Task: estimate the HSE06 on r2SCAN geometries result for an Mo atom dissolved interstitially in amorphous La2Si2O7 (charge +4, Fermi level at mid-gap, mean over cells' lowest sites) (remark: not checked against measurements; a learned potential made the glass).
Answer: dissolution energy with respect to a free Mo atom -5.63 eV

Q: What does optB86b-vdW on r2SCAN geometries give for interstitial Ga in NiSi2 [Fm-3m] (remark: not checked against measurements; it pushes an atom of Si off its site)?
A: The solution energy of Ga relative to bulk Ga is 3.64 eV.

Task: estimate the RPBE on r2SCAN geometries result for V on Sc's site in ScAl [Pm-3m] (rich limits set by the pure elements or spontaneous vacancies, ignoring other compounds) (remark: not checked against measurements).
Answer: dissolution energy of V from bulk V (Sc-rich) 1.29 eV and dissolution energy of V from bulk V (Al-rich) 0.42 eV

Task: estimate the DFT-r2SCAN result for the V_C–I complex in cubic TiC (titanium carbide) [Fm-3m] (I next to 6 Ti and 12 C, including the vacancy's formation, I taken from HI with release of H2, removed C referred to the pure element) (remark: not checked against measurements; the small cell strains the trapped impurity, raising its energy).
Answer: dissolution energy neglecting zero-point vibrations 6.68 eV and ZPE-corrected solution energy 6.72 eV

Q: What does r2SCAN on r2SCAN+rVV10 geometries give for one Kr atom in LaAlO3 in the amorphous state (at one cell's lowest site, centred 2.18 Å from the nearest atom of the undisturbed glass, closest contact Kr to O 2.83 Å) (remark: not checked against measurements; a learned potential made the glass; bonds of the glass change; the energy may include a settling of the glass)?
A: The dissolution energy (referenced to the free gas, negative if favorable) is 1.98 eV.

Task: estimate the DD-PBE0 on r2SCAN geometries result for an extra Pt atom in amorphous Al2O3 (charge +2, Fermi level at mid-gap, mean over cells' lowest sites) (remark: not checked against measurements; a learned potential made the glass).
Answer: dissolution energy with respect to a free Pt atom -2.03 eV

Q: What does DFT-r2SCAN give for Cr on Si's site in NiSi [Pnma] (remark: not checked against measurements)?
A: The heat of solution of chromium (references: bulk Cr and bulk Si) is 1.67 eV.

Q: What does PBEsol on r2SCAN geometries give for the point defect Fe_Ta in tetragonal Ta4N5 (tantalum nitride) [I4/m] (remark: not checked against measurements)?
A: The heat of solution of iron (references: bulk Fe and bulk Ta) is 3.11 eV.